At the DFT (r2SCAN) level, La2GaAl2Ge (P-6m2) shows a density of electronic states g(E) within roughly 0.2 eV on either side of the Fermi level of 0.399 states/eV per atom.
According to hybrid DFT (HSE06), Al₂MnSi (I4/mmm) has a density of electronic states g(E) within roughly 0.2 eV on either side of the Fermi level of 0.285 states/eV per atom, a spin polarisation in the vicinity of the Fermi level of 11.75 % and a largest atomic spin magnetic moment of 3.905 μ_B.
At the DFT-LDA level, CuRh₂Se₄ (Fd3̄m) shows a formation energy of -0.40 eV atom⁻¹.
At the DFT (r2SCAN) level, GeMgP₂ (I4̄2d) (+2% biaxial strain in the (001) plane) shows a cell volume per atom of 22.2 A^3/atom.
According to DFT (PBEsol), ClH₃K₂Pd (Amm2) has a low-frequency dielectric constant of 6.9.
At the r2SCAN+D3(BJ) level, C2Cl4N3P (Cmcm) (-3% uniaxial strain along [001]) shows a m_h* (harmonic average over directions) of 1.877 m_0, a strain energy per atom of 2.054 meV per atom and a tension-positive uniaxial stress of -1.288 GPa.
At the DFT (r2SCAN) level, ordered Hf₀.₂₅Ti₀.₇₅O₂ (Immm) (+1.6% uniaxial strain along [100]) (remark: doubtful) shows an effective mass of electrons of 1.11 m_0.
According to SOGGA, Cr3Si-type Mo₃Sn has a cell volume per atom of 16.1 A^3/atom.
According to hybrid DFT (HSE06), CdInAlSe4 (I-4) has a formation energy of -0.84 eV atom⁻¹.
According to PBEsol+SOC, Fe4Cd3Ge (P4/mmm) (on the lattice of Fe4Al3Ge) has a net magnetization of 0.62 Bohr magnetons per atom.
According to HISS, Sc5PdIn4 (P4/mmm) (on the lattice of Sc5PdGe4) has a density of electronic states g(E) within roughly 0.2 eV on either side of the Fermi level of 0.405 states/eV per atom.
According to HISS, BrFeN₃O₃ (P6₃mc) has a calculated energy gap of 2.90 eV.
At the rVV10 level, ordered WTe₁.₇₅S₀.₂₅ (Pm) (-1.5% biaxial strain in the (001) plane) shows a density of electronic states g(E) within roughly 0.4 eV on either side of the Fermi level of 0.282 states/eV per atom, a strain energy per atom of 5.791 meV per atom and a mean in-plane stress σ_∥ (positive = tensile) of -2.538 GPa.
At the WC level, Rb2HfClBr5 (I4mm) shows a cell volume per atom of 32.7 A^3/atom.
According to DFT (PBEsol), Cd5ZnS5Te (P3m1) has a lattice parameter a of 4.133 Å, a unit-cell parameter c of 20.50 Å, a crystallographic density D_x of 5.013 g/cm^3 and a mean nearest-neighbor separation of 2.499 Å.
According to SevenNet-l3i5 (machine-learned potential), Mg₅Na (P6/mmm) has a formation energy of 0.09 eV atom⁻¹.